Computed values

r2SCAN+rVV10 gives the (001) facet of Ag₂BaS₄Si (space group I4̄2m, tetragonal) (remark: may be polar) a specific surface energy of 0.9 J m-2. G0W0 with spin-orbit coupling gives AgPt₂Se₃ (space group P3̄m1, trigonal) a calculated bandgap energy of 0.2 eV. r²SCAN gives the (101̄3) facet of AlSc₃ (space group P6₃/mmc, hexagonal) a specific surface energy of 1.4 J m-2. r²SCAN gives Sr2Fe3O8 (space group P-1) a mass per unit volume of 4.75 g/cm3, a decomposition energy ΔEd (compound minus competing phases) of 26 meV per atom and a cohesive energy of 5.16 eV per atom. r2SCAN+U with independent particles and r2SCAN+U's gap, at 589 nm predicts that Cu₂As₂O₇ (copper(II) pyroarsenate) (space group C2/m, monoclinic) has a double refraction at 589 nm (if that is longer than the direct-gap wavelength) of 0.277 and a sub-direct-gap refractive index n(589 nm) of 2.10. GGA-PBEsol gives YPtBi (space group F-43m) a V/N of 25 Å³/atom. r²SCAN gives BCdGaO₄ (space group I4̄, tetragonal) an E_f of -2.1 eV per atom. AMSET without the carriers' screening of phonons (r2SCAN's bands fitted to HSE06's, with spin-orbit coupling) predicts that ordered CuIn₀.₅Al₀.₅SeS (space group C2, monoclinic) has a relative contribution of polar optical phonons to electron scattering in the pure crystal at 900 K of 93 %, an AMSET n-type PF_best/PF_worst at 900 K and the optimal doping for the best axis of 1.1, a (S²σ)_max along the best-performing axis (n-type, T = 900 K, AMSET) of 7.4 μW/(cm K²), an electrical conductivity σ calculated with AMSET for 10¹⁹ cm⁻³ electron doping at 900 K of 111 S/cm and an AMSET-calculated mobility at 900 K for an electron concentration of 10¹⁹ cm⁻³ of 69 cm²/Vs.